Relaxed structures from a DFT study of interstitial O near the interface of Hf0.5Zr0.5O2/SiO2 on Si(001)

They can include metastable forms and reference structures, such as a clean host or a free molecule. Learned potentials proposed many of the starting structures, and made any amorphous part.

A periodic cell (H4Hf17O131Si122Zr16), relaxed in r2SCAN:
290
Lattice="10.8885 0 0 0 10.8885 0 1.0861 -0.355 38.0228" pbc="T T T"
O 2.866 2.748 0.149
O 8.326 8.128 0.195
Si 4.041 3.877 0.291
Si 9.467 9.286 0.258
Si 1.606 1.748 0.423
Si 2.014 7.065 0.391
Si 4.115 9.404 0.421
Si 7.212 6.982 0.494
Si 7.518 1.813 0.579
Si 9.194 3.59 0.606
Si 0.249 8.167 1.543
Si 2.84 0.068 1.618
Si 8.495 0.034 1.719
Si 5.683 2.801 1.658
Si 3.039 5.479 1.732
Si 5.645 8.208 1.743
Si 8.321 5.399 1.797
Si 0.113 2.778 1.858
Si 4.282 1.395 2.98
Si 9.794 6.81 2.999
Si 1.54 9.547 3.001
Si 7.044 9.586 3.049
Si 1.57 4.172 3.077
Si 4.355 6.82 3.134
Si 9.795 1.309 3.198
Si 6.939 4.12 3.162
Si 5.639 0.041 4.386
Si 8.359 2.72 4.444
Si 2.938 2.752 4.381
Si 0.223 5.505 4.444
Si 2.921 8.204 4.39
Si 8.413 8.18 4.372
Si 0.267 -0.038 4.498
Si 5.657 5.482 4.54
Si 1.616 1.386 5.794
Si 6.99 1.377 5.786
Si 4.26 4.095 5.806
Si 9.742 4.106 5.78
Si 1.577 6.86 5.787
Si 7.068 6.851 5.811
Si 9.744 9.511 5.799
Si 4.294 9.557 5.768
Si 8.369 0.009 7.119
Si 0.222 2.742 7.138
Si 5.644 2.743 7.143
Si 2.918 5.485 7.14
Si 5.669 8.204 7.143
Si 2.959 0.031 7.166
Si 8.401 5.463 7.169
Si 0.213 8.172 7.169
Si 4.322 1.393 8.531
Si 9.724 1.373 8.482
Si 1.569 4.128 8.499
Si 7.006 4.095 8.505
Si 4.301 6.821 8.498
Si 9.752 6.82 8.544
Si 1.577 9.541 8.506
Si 7.035 9.56 8.511
Si 11.062 -0.009 9.838
Si 2.961 2.796 9.845
Si 5.7 0.037 9.877
Si 8.354 2.718 9.859
Si 5.654 5.457 9.87
Si 11.104 5.454 9.893
Si 2.956 8.191 9.864
Si 8.374 8.189 9.886
Si 1.567 1.392 11.084
Si 9.689 4.094 11.206
Si 1.59 6.831 11.227
Si 6.995 6.827 11.232
Si 4.358 9.547 11.205
Si 7.033 1.37 11.297
Si 4.323 4.116 11.283
Si 9.711 9.548 11.277
Si 2.971 0.095 12.413
Si 11.065 2.666 12.446
Si 2.969 5.524 12.615
Si 8.343 5.47 12.586
Si 5.684 8.194 12.639
Si 11.114 8.184 12.59
Si 8.334 -0.027 12.708
Si 5.683 2.739 12.669
Si 1.535 4.05 13.725
Si 1.672 9.617 13.76
Si 4.285 1.319 13.943
Si 9.789 1.335 13.944
Si 9.737 6.823 13.943
Si 7.017 4.131 14.044
Si 4.257 6.93 14.055
Si 7.004 9.493 14.166
Si 2.63 2.523 15.077
Si 10.943 5.193 15.086
Si 0.562 0.193 15.181
Si 8.732 2.979 15.206
Si 3.282 8.78 15.235
Si 5.85 5.778 15.322
Si 5.097 10.408 15.256
Si 8.241 7.856 15.467
O 1.573 1.399 15.627
O 9.851 4.093 15.697
O 7.061 6.775 15.782
H 0.849 5.824 16.164
O 3.069 3.333 16.417
O 8.176 2.203 16.535
O 11.204 10.256 16.582
H 5.371 -0.046 16.657
O 5.098 5.427 16.726
O 2.49 8.651 16.7
O 8.915 8.12 16.951
Si 1.288 9.365 17.55
O 6.476 3.586 17.9
Si 7.853 2.743 18.026
Si 2.59 3.39 17.961
O 10.025 5.928 17.978
O 1.064 3.984 18.065
Si 5.302 4.673 18.131
Si 9.783 7.519 18.193
O 11.224 8.254 18.239
O 9.222 3.491 18.519
O 2.673 1.909 18.581
O 3.819 4.224 18.647
Si 10.502 4.514 18.634
O 1.978 10.263 18.707
O 7.431 1.54 18.993
O 5.923 5.609 19.299
Si 2.07 0.766 19.535
O 8.989 7.751 19.619
O 11.453 1.271 19.901
O 6.64 10.105 19.983
O 10.746 4.778 20.203
Si 7.519 0.57 20.269
O 9.115 0.265 20.432
Si 6.376 5.23 20.81
O 2.939 0.592 20.883
Si 10.378 1.033 21.058
O 7.831 4.592 21.072
Si 9.197 8.021 21.21
Hf 5.991 8.83 21.316
O 5.301 4.174 21.45
O 6.355 6.701 21.516
O 10.393 8.97 21.535
O 7.079 1.226 21.669
O 3.273 5.768 21.684
Zr 9.735 4.489 21.816
O 10.024 2.42 21.894
O 4.142 8.251 21.946
O 7.859 8.618 22.032
O 9.337 6.627 22.083
O 2.865 3.153 22.178
Si 3.909 4.374 22.213
O 1.544 7.678 22.187
O 11.017 0.284 22.35
Si 3.015 7.181 22.411
O 5.382 10.302 22.586
Hf 3.159 1.038 22.794
O 11.324 4.838 23.138
Zr 0.665 9.223 23.139
O 2.553 9.978 23.317
Zr 7.591 6.651 23.353
Hf 6.577 0.867 23.561
O 4.891 1.966 23.604
O 1.59 1.815 23.735
O 3.849 4.602 23.872
O 8.866 4.88 23.939
O 6.468 5.023 23.851
Hf 10.419 1.529 23.957
O 8.41 1.98 24.022
O 3.336 7.187 24.082
O 5.879 7.613 24.091
Zr 4.443 9.191 24.139
Hf 1.852 3.825 24.155
O 11.48 7.822 24.724
Zr 10.432 6.014 24.773
O 8.726 7.461 24.829
O 10.521 10.596 24.755
O 6.289 10.142 24.885
Hf 5.038 5.929 25.026
O 3.788 0.291 25.079
Zr 7.526 3.622 25.06
O 10.955 3.117 25.224
O 1.39 5.447 25.51
O 6.576 1.684 25.562
Zr 4.547 2.225 25.785
O 2.697 3.031 25.912
O 5.589 4.027 25.965
Hf 2.148 7.29 26.062
O 3.737 8.719 26.074
O 1.381 0.719 26.277
O 6.71 6.258 26.366
O 3.761 6.019 26.56
O 8.592 9.741 26.582
O 9.78 5.99 26.652
Zr 6.771 -0.25 26.794
Hf 8.289 7.577 26.834
Hf 10.468 10.385 26.84
O 1.276 9.143 26.932
Zr 3.049 10.43 26.898
O 7.999 3.718 26.966
Hf 0.887 2.826 27.124
O 10.022 1.458 27.156
O 4.75 0.828 27.373
O 6.484 8.791 27.615
O 1.752 1.023 27.7
Zr 6.501 4.903 27.959
O 1.852 6.832 28.083
O 9.974 7.946 28.061
O 7.298 1.134 28.213
O 10.384 3.935 28.218
O 2.204 3.747 28.411
Hf 8.885 2.483 28.484
O 4.899 3.612 28.471
Zr 3.34 5.439 28.557
O 8.038 6.176 28.606
Hf 9.971 5.879 28.808
O 5.207 6.378 28.918
O 2.859 9.584 28.913
O 10.621 10.334 28.948
Zr 0.853 8.525 29.051
Zr 5.601 1.835 29.284
O 7.301 3.474 29.47
Hf 5.742 8.322 29.456
O 11.639 1.99 29.706
O 5.4 10.48 29.741
O 3.693 1.479 29.936
O 11.06 6.962 30.194
Hf 2.336 2.956 30.328
O 9.135 1.808 30.373
O 7.357 8.208 30.443
O 2.889 5.099 30.454
Hf 3.569 10.332 30.584
Zr 10.859 0.468 30.726
O 9.596 4.637 30.798
O 4.421 8.465 30.991
O 0.987 9.374 30.974
O 5.846 2.495 31.327
Zr 7.926 3.236 31.498
O 2.004 0.846 31.717
O 1.094 3.716 31.835
Si 7.709 8.434 32.004
Si 10.592 4.517 32.058
O 7.09 4.968 32.141
O 3.53 3.376 32.152
Hf 11.18 7.877 32.228
O 9.187 7.912 32.253
O 2.409 7.225 32.359
O 7.454 9.985 32.372
O 9.872 0.131 32.452
Si 4.854 2.603 32.62
Zr 2.54 5.19 32.582
O 11.203 5.852 32.721
O 7.778 1.73 32.781
O 3.261 9.842 32.802
O 6.526 7.616 32.856
Si 8.375 0.26 33.048
O 4.303 1.132 33.038
Si 2.798 0.477 33.103
O 4.753 5.96 33.054
Hf 4.082 7.965 33.054
O 9.758 3.606 33.157
Si 6.402 5.961 33.181
O 5.455 3.348 33.944
O 11.209 8.731 34.016
O 1.96 0.775 34.419
O 2.432 5.227 34.539
O 7.214 5.84 34.59
O 8.201 0.052 34.664
Si 9.989 3.437 34.816
O 3.432 7.638 34.916
O 11.515 2.882 35.151
O 8.803 2.498 35.347
O 9.276 7.472 35.322
O 3.487 2.579 35.423
O 9.65 4.91 35.381
Si 10.764 8.161 35.45
Si 1.968 1.966 35.531
Si 5.114 2.835 35.472
O 6.192 1.606 35.639
Si 8.505 6.066 35.561
Si 2.454 6.49 35.553
Si 7.798 1.255 35.666
O 11.837 7.018 35.844
O 5.44 3.849 36.711
O 10.802 9.255 36.683
O 1.877 1.286 37.001
O 2.883 5.912 37.011
O 7.879 6.012 37.06
O 8.153 0.798 37.165
H 5.848 9.618 37.231
H 10.77 3.654 37.3
O 4.116 7.914 37.973

A periodic cell (H4Hf17O131Si122Zr16, charge -1, net moment 1 μB), relaxed in r2SCAN:
290
Lattice="10.8885 0 0 0 10.8885 0 1.0861 -0.355 38.0228" pbc="T T T"
O 2.873 2.743 0.215
Si 9.49 9.27 0.245
Si 4.058 3.863 0.266
Si 2.039 7.051 0.345
O 8.338 8.125 0.261
Si 1.612 1.735 0.415
Si 4.139 9.409 0.422
Si 7.535 1.797 0.548
Si 7.223 6.967 0.475
Si 9.211 3.582 0.596
Si 0.271 8.143 1.543
Si 2.853 0.062 1.632
Si 8.51 0.025 1.718
Si 5.702 2.785 1.656
Si 3.052 5.469 1.723
Si 5.66 8.196 1.746
Si 8.331 5.382 1.8
Si 0.118 2.764 1.865
Si 4.297 1.388 2.982
Si 9.807 6.795 2.993
Si 1.55 9.53 2.999
Si 7.06 9.575 3.044
Si 1.583 4.161 3.067
Si 4.36 6.81 3.128
Si 9.799 1.298 3.202
Si 6.947 4.106 3.162
Si 5.651 0.028 4.394
Si 2.947 2.742 4.391
Si 0.231 5.488 4.449
Si 2.929 8.191 4.4
Si 8.424 8.165 4.379
Si 8.364 2.708 4.458
Si 5.66 5.468 4.542
Si 0.273 10.834 4.503
Si 1.62 1.371 5.797
Si 6.996 1.362 5.796
Si 4.267 4.085 5.815
Si 9.749 4.092 5.787
Si 1.583 6.844 5.792
Si 7.072 6.835 5.812
Si 4.302 9.545 5.772
Si 9.751 9.496 5.807
Si 8.375 -0.007 7.135
Si 2.963 0.015 7.178
Si 0.225 2.724 7.152
Si 5.647 2.727 7.16
Si 8.403 5.446 7.181
Si 2.921 5.47 7.157
Si 0.218 8.155 7.184
Si 5.674 8.188 7.156
Si 4.321 1.376 8.543
Si 9.726 1.357 8.498
Si 1.57 4.11 8.511
Si 7.009 4.079 8.518
Si 4.305 6.809 8.513
Si 1.581 9.527 8.518
Si 7.035 9.544 8.523
Si 9.753 6.803 8.554
Si 5.698 0.019 9.898
Si 11.065 -0.026 9.862
Si 8.351 2.698 9.884
Si 2.957 2.777 9.866
Si 5.654 5.439 9.891
Si 11.101 5.433 9.912
Si 2.957 8.179 9.888
Si 8.374 8.171 9.901
Si 1.566 1.375 11.11
Si 9.686 4.073 11.227
Si 1.587 6.813 11.239
Si 6.997 6.812 11.246
Si 4.357 9.535 11.232
Si 7.026 1.35 11.32
Si 4.319 4.095 11.299
Si 9.708 9.528 11.294
Si 2.97 0.087 12.457
Si 11.059 2.643 12.485
Si 2.962 5.504 12.635
Si 8.337 5.45 12.613
Si 11.107 8.158 12.612
Si 8.328 -0.054 12.735
Si 5.671 2.719 12.7
Si 5.687 8.173 12.665
Si 1.524 4.043 13.749
Si 1.667 9.589 13.773
Si 4.275 1.315 13.997
Si 9.779 1.302 13.972
Si 9.734 6.796 13.965
Si 6.999 4.121 14.06
Si 4.255 6.908 14.065
Si 7.001 9.464 14.196
Si 2.601 2.529 15.139
Si 10.938 5.173 15.14
Si 0.553 0.145 15.225
Si 8.705 2.954 15.229
Si 3.276 8.749 15.255
Si 5.095 10.389 15.292
Si 5.819 5.751 15.382
Si 8.244 7.816 15.51
O 1.552 1.371 15.602
O 9.835 4.062 15.671
O 7.045 6.748 15.785
H 0.836 5.788 16.226
O 8.105 2.194 16.52
O 2.941 3.357 16.473
O 11.235 10.208 16.611
H 5.382 -0.082 16.691
O 2.482 8.577 16.688
O 5.032 5.424 16.755
O 8.951 8.063 16.95
Si 1.314 9.306 17.6
O 6.45 3.629 17.865
Si 7.792 2.732 18.041
O 10.016 5.873 18.029
Si 2.51 3.363 18.057
O 1.007 3.976 18.209
Si 5.254 4.671 18.188
Si 9.788 7.463 18.246
O 11.24 8.189 18.239
O 9.179 3.441 18.491
O 2.587 1.851 18.575
O 3.783 4.172 18.676
O 2.075 10.192 18.698
Si 10.423 4.477 18.806
O 7.305 1.494 18.907
O 5.839 5.628 19.332
Si 2.086 0.686 19.585
O 8.963 7.744 19.607
O 11.441 1.027 19.942
O 6.551 10.079 19.927
Si 7.454 0.524 20.196
O 9.05 0.198 20.255
O 10.549 4.709 20.361
O 2.987 0.605 20.897
Si 6.314 5.259 20.863
Si 10.267 0.919 21.031
O 7.737 4.547 21.008
Si 9.22 7.987 21.215
Hf 5.986 8.842 21.354
O 5.244 4.188 21.479
O 6.342 6.733 21.536
O 10.476 8.88 21.455
O 7.096 1.251 21.571
O 9.979 2.35 21.739
O 3.287 5.81 21.731
O 4.12 8.301 21.892
Zr 9.481 4.326 22.021
O 7.901 8.646 22.006
O 9.265 6.594 22.07
O 2.807 3.214 22.212
Si 3.878 4.409 22.287
O 1.535 7.659 22.268
O 10.67 0.179 22.418
Si 3.029 7.233 22.439
O 5.574 10.267 22.668
Hf 3.052 1.108 22.846
O 11.165 4.8 23.188
Zr 0.67 9.266 23.16
O 2.559 10.008 23.219
Zr 7.6 6.83 23.424
Hf 6.739 0.953 23.51
O 1.377 1.832 23.578
O 4.835 1.925 23.569
O 8.373 2.692 23.642
O 6.403 5.171 23.801
O 3.816 4.613 23.934
Hf 10.154 1.466 23.997
O 8.797 5.153 24.03
Hf 1.727 3.809 24.142
O 3.376 7.252 24.101
O 5.879 7.759 24.134
Zr 4.414 9.312 24.188
O 8.412 0.318 24.508
O 10.99 -0.22 24.843
Zr 10.467 6.133 24.769
O 11.518 7.918 24.763
O 8.788 7.616 24.856
Hf 5.017 6.027 25.024
O 3.523 0.405 25.084
Zr 7.472 3.865 25.058
O 5.967 10.348 25.103
O 10.929 3.033 25.275
O 6.633 1.925 25.437
O 1.406 5.51 25.457
Zr 4.536 2.323 25.633
O 2.637 3.034 25.855
O 5.523 4.147 26.011
Hf 2.174 7.359 26.094
O 3.73 8.817 26.101
O 6.786 6.296 26.324
Zr 7.347 -0.056 26.391
O 3.775 6.11 26.584
O 8.946 9.625 26.611
O 9.841 6.028 26.663
Hf 10.734 10.476 26.806
Hf 8.391 7.632 26.877
O 7.984 3.801 27.007
O 1.365 9.128 27.006
Zr 3.153 10.583 26.978
O 1.55 0.86 27.104
O 9.906 1.447 27.059
Hf 0.935 2.773 27.135
O 4.594 1.19 27.366
O 6.748 8.943 27.546
Zr 6.529 5.001 27.965
O 7.27 1.16 28.082
O 1.871 6.841 28.117
O 10.403 3.909 28.248
O 10.024 7.865 28.219
Hf 8.868 2.511 28.399
O 2.26 3.79 28.363
O 4.914 3.817 28.605
Zr 3.418 5.506 28.561
O 8.077 6.168 28.659
Hf 10.016 5.856 28.837
O 5.239 6.565 28.866
O 2.841 9.695 28.984
O 10.682 10.332 28.956
Zr 5.608 1.893 29.147
Zr 0.877 8.508 29.081
Hf 5.88 8.499 29.299
O 0.89 1.918 29.519
O 7.293 3.434 29.465
O 5.426 10.56 29.638
O 3.747 1.53 29.971
Hf 2.38 2.985 30.242
O 9.209 1.836 30.326
O 11.137 6.894 30.272
O 7.43 8.299 30.4
O 2.909 5.134 30.458
Hf 3.653 10.39 30.591
Zr 10.9 0.489 30.653
O 9.583 4.636 30.842
O 4.553 8.56 30.984
O 0.942 9.356 31.012
O 5.878 2.466 31.322
Zr 7.934 3.2 31.438
O 2.01 0.84 31.708
O 1.101 3.696 31.757
Si 7.737 8.445 31.968
O 3.543 3.381 32.14
Si 10.617 4.497 32.059
O 7.131 4.93 32.16
Hf 11.186 7.845 32.194
O 2.445 7.223 32.326
O 9.194 7.889 32.279
O 9.91 0.127 32.416
O 7.475 9.98 32.406
Zr 2.552 5.185 32.525
Si 4.866 2.592 32.576
O 7.827 1.731 32.799
O 11.243 5.807 32.766
O 6.558 7.602 32.806
O 3.268 9.835 32.824
Hf 4.134 7.969 32.948
Si 8.43 0.258 33.021
O 4.295 1.138 33.049
O 4.788 5.953 33.034
Si 2.793 0.466 33.086
Si 6.433 5.958 33.144
O 9.831 3.573 33.189
O 5.462 3.327 33.931
O 11.25 8.714 34.021
O 1.967 0.776 34.421
O 2.483 5.215 34.525
O 7.241 5.862 34.582
O 8.28 0.05 34.66
Si 10.028 3.435 34.819
O 3.503 7.646 34.891
O 11.549 2.888 35.217
O 8.853 2.502 35.407
Si 5.143 2.808 35.435
O 9.674 4.899 35.415
O 9.329 7.459 35.379
Si 10.826 8.137 35.434
Si 1.993 1.954 35.524
O 3.521 2.545 35.48
Si 8.533 6.06 35.537
Si 2.529 6.497 35.49
Si 7.844 1.248 35.634
O 6.235 1.597 35.645
O 1.028 7.026 35.881
O 5.463 3.815 36.708
O 10.835 9.236 36.697
O 1.895 1.265 37.012
O 2.957 5.907 36.979
O 7.894 6.007 37.056
O 8.164 0.774 37.16
H 5.874 9.631 37.242
H 10.821 3.679 37.318
O 4.13 7.927 38.008

A periodic cell (H4Hf17O131Si122Zr16, charge -2), relaxed in r2SCAN:
290
Lattice="10.8885 0 0 0 10.8885 0 1.0861 -0.355 38.0228" pbc="T T T"
O 2.874 2.737 0.19
O 8.333 8.124 0.237
Si 4.058 3.861 0.279
Si 9.487 9.269 0.259
Si 1.613 1.733 0.424
Si 2.035 7.055 0.363
Si 4.134 9.407 0.435
Si 7.22 6.969 0.487
Si 7.531 1.796 0.566
Si 9.204 3.579 0.609
Si 0.265 8.144 1.539
Si 2.849 0.061 1.633
Si 8.509 0.022 1.718
Si 5.697 2.785 1.655
Si 3.052 5.468 1.719
Si 5.656 8.194 1.749
Si 8.325 5.385 1.8
Si 0.119 2.763 1.863
Si 4.293 1.387 2.988
Si 9.804 6.796 3
Si 1.546 9.529 3.003
Si 1.581 4.163 3.073
Si 4.358 6.807 3.135
Si 7.056 9.575 3.051
Si 9.799 1.297 3.204
Si 6.944 4.106 3.165
Si 5.647 0.027 4.392
Si 2.944 2.744 4.387
Si 0.229 5.49 4.447
Si 2.926 8.19 4.395
Si 8.421 8.166 4.376
Si 8.362 2.707 4.451
Si 5.659 5.468 4.542
Si 0.271 10.835 4.501
Si 1.619 1.372 5.798
Si 6.994 1.363 5.795
Si 4.264 4.085 5.816
Si 9.747 4.092 5.786
Si 1.581 6.845 5.794
Si 7.071 6.837 5.815
Si 4.298 9.543 5.774
Si 9.748 9.498 5.808
Si 8.372 -0.005 7.129
Si 0.222 2.725 7.146
Si 2.961 0.016 7.173
Si 5.645 2.728 7.154
Si 8.402 5.447 7.176
Si 2.918 5.472 7.152
Si 0.216 8.157 7.179
Si 5.671 8.189 7.151
Si 4.32 1.377 8.542
Si 9.724 1.358 8.496
Si 1.567 4.112 8.508
Si 7.007 4.08 8.516
Si 4.301 6.81 8.512
Si 1.578 9.528 8.518
Si 7.034 9.546 8.521
Si 9.752 6.804 8.554
Si 5.697 0.021 9.891
Si 11.063 -0.024 9.854
Si 8.35 2.7 9.874
Si 2.956 2.779 9.857
Si 5.652 5.441 9.883
Si 11.099 5.434 9.907
Si 2.955 8.18 9.881
Si 8.373 8.174 9.893
Si 1.564 1.379 11.105
Si 9.684 4.073 11.224
Si 1.585 6.814 11.238
Si 6.995 6.814 11.241
Si 4.355 9.538 11.23
Si 7.026 1.353 11.316
Si 4.316 4.098 11.295
Si 9.707 9.531 11.29
Si 2.968 0.09 12.443
Si 11.057 2.645 12.473
Si 2.961 5.505 12.628
Si 8.335 5.454 12.598
Si 11.107 8.163 12.603
Si 8.327 -0.05 12.725
Si 5.669 2.722 12.689
Si 5.684 8.175 12.654
Si 1.524 4.04 13.745
Si 1.665 9.597 13.77
Si 4.272 1.317 13.989
Si 9.777 1.308 13.97
Si 9.73 6.8 13.957
Si 6.998 4.125 14.052
Si 4.256 6.908 14.064
Si 7 9.466 14.189
Si 2.602 2.525 15.127
Si 10.932 5.174 15.12
Si 0.551 0.153 15.209
Si 8.702 2.963 15.21
Si 3.276 8.751 15.239
Si 5.09 10.386 15.276
Si 5.822 5.752 15.365
Si 8.239 7.819 15.495
O 1.554 1.372 15.611
O 9.829 4.07 15.675
O 7.043 6.75 15.792
H 0.826 5.791 16.211
O 8.101 2.208 16.512
O 2.947 3.351 16.47
O 11.228 10.218 16.605
H 5.371 -0.084 16.678
O 5.045 5.414 16.748
O 2.484 8.588 16.684
O 8.946 8.065 16.946
Si 1.311 9.315 17.581
O 6.442 3.613 17.9
Si 7.796 2.73 18.03
Si 2.512 3.367 18.045
O 10.016 5.88 18.04
O 1.008 3.977 18.21
Si 5.252 4.672 18.181
Si 9.787 7.473 18.233
O 11.239 8.2 18.234
O 9.177 3.445 18.497
O 2.591 1.861 18.586
O 3.778 4.182 18.675
O 2.064 10.198 18.697
Si 10.425 4.479 18.797
O 7.336 1.48 18.898
O 5.835 5.63 19.332
Si 2.079 0.69 19.578
O 8.97 7.754 19.605
O 11.435 1.04 19.942
O 6.551 10.082 19.934
Si 7.457 0.526 20.197
O 9.05 0.187 20.286
O 10.552 4.702 20.359
O 2.972 0.605 20.901
Si 6.311 5.26 20.858
Si 10.272 0.921 21.038
O 7.735 4.552 21.017
Si 9.221 7.99 21.211
Hf 5.988 8.842 21.353
O 5.244 4.189 21.483
O 6.338 6.732 21.538
O 10.474 8.882 21.473
O 7.087 1.261 21.567
O 3.288 5.814 21.737
O 9.977 2.348 21.757
O 4.121 8.305 21.901
Zr 9.487 4.332 22.011
O 7.9 8.643 22.007
O 9.267 6.595 22.068
O 2.806 3.218 22.217
Si 3.878 4.411 22.29
O 1.537 7.66 22.276
O 10.691 0.185 22.423
Si 3.031 7.236 22.446
O 5.581 10.265 22.672
Hf 3.048 1.111 22.842
O 11.168 4.803 23.192
Zr 0.672 9.268 23.167
O 2.562 10.011 23.228
Zr 7.601 6.828 23.42
Hf 6.74 0.959 23.507
O 1.38 1.836 23.588
O 4.833 1.923 23.569
O 8.366 2.689 23.649
O 6.402 5.172 23.805
O 3.817 4.614 23.938
Hf 10.155 1.47 23.999
O 8.797 5.153 24.03
Hf 1.728 3.812 24.148
O 3.377 7.254 24.108
O 5.88 7.758 24.139
Zr 4.418 9.314 24.192
O 8.412 0.316 24.505
O 10.989 -0.217 24.848
Zr 10.466 6.135 24.773
O 11.517 7.92 24.772
O 8.785 7.615 24.857
Hf 5.018 6.029 25.029
O 3.525 0.407 25.093
Zr 7.473 3.866 25.06
O 5.967 10.349 25.109
O 10.928 3.035 25.28
O 6.631 1.926 25.439
O 1.406 5.513 25.463
Zr 4.535 2.321 25.636
O 2.637 3.038 25.86
O 5.524 4.147 26.013
Hf 2.175 7.361 26.101
O 3.732 8.819 26.107
O 6.785 6.299 26.329
Zr 7.348 -0.052 26.392
O 3.776 6.111 26.588
O 8.947 9.626 26.611
O 9.84 6.031 26.666
Hf 10.735 10.478 26.812
Hf 8.391 7.634 26.88
O 7.984 3.804 27.009
O 1.367 9.132 27.011
Zr 3.154 10.585 26.986
O 1.551 0.861 27.107
O 9.905 1.448 27.063
Hf 0.936 2.775 27.143
O 4.594 1.194 27.371
O 6.749 8.947 27.55
Zr 6.53 5.003 27.969
O 7.27 1.164 28.083
O 1.876 6.847 28.123
O 10.403 3.914 28.25
O 10.024 7.868 28.221
Hf 8.869 2.514 28.404
O 2.26 3.793 28.367
O 4.915 3.821 28.608
Zr 3.42 5.508 28.569
O 8.077 6.173 28.661
Hf 10.016 5.859 28.845
O 5.24 6.568 28.87
O 2.84 9.702 28.993
O 10.681 10.335 28.959
Zr 0.876 8.511 29.089
Zr 5.61 1.898 29.154
Hf 5.88 8.503 29.305
O 0.889 1.922 29.516
O 7.294 3.439 29.466
O 5.43 10.568 29.642
O 3.747 1.535 29.97
Hf 2.378 2.988 30.248
O 9.212 1.841 30.326
O 11.138 6.896 30.273
O 7.429 8.301 30.403
O 2.911 5.133 30.461
Hf 3.658 10.397 30.599
Zr 10.9 0.494 30.659
O 9.584 4.643 30.84
O 4.556 8.566 30.985
O 0.933 9.359 31.018
O 5.874 2.478 31.322
Zr 7.932 3.207 31.445
O 2.007 0.846 31.706
O 1.098 3.7 31.758
Si 7.737 8.446 31.972
O 3.54 3.382 32.145
Si 10.614 4.501 32.062
O 7.129 4.937 32.157
Hf 11.186 7.85 32.209
O 2.445 7.224 32.324
O 9.194 7.887 32.275
O 9.907 0.134 32.416
O 7.478 9.981 32.406
Zr 2.55 5.186 32.538
Si 4.864 2.596 32.582
O 7.821 1.73 32.787
O 11.242 5.81 32.767
O 6.557 7.605 32.809
O 3.26 9.837 32.818
Si 8.428 0.262 33.027
O 4.295 1.133 33.031
O 4.787 5.956 33.033
Hf 4.13 7.97 32.959
Si 2.788 0.47 33.087
O 9.824 3.578 33.186
Si 6.432 5.961 33.151
O 5.461 3.326 33.934
O 11.24 8.723 34.025
O 1.964 0.779 34.419
O 2.486 5.223 34.526
O 7.239 5.863 34.583
O 8.275 0.057 34.661
Si 10.025 3.437 34.823
O 3.497 7.65 34.886
O 11.546 2.888 35.207
O 8.844 2.505 35.393
Si 5.141 2.812 35.447
O 9.671 4.904 35.408
O 9.322 7.462 35.367
Si 10.817 8.145 35.445
Si 1.991 1.954 35.531
O 3.517 2.547 35.463
Si 8.529 6.064 35.549
Si 2.525 6.502 35.504
Si 7.84 1.25 35.646
O 6.231 1.595 35.639
O 11.908 7.025 35.864
O 5.462 3.817 36.711
O 10.833 9.237 36.7
O 1.896 1.264 37.011
O 2.951 5.916 36.983
O 7.891 6.009 37.058
O 8.168 0.781 37.163
H 10.795 3.665 37.319
H 5.873 9.629 37.255
O 4.127 7.927 38
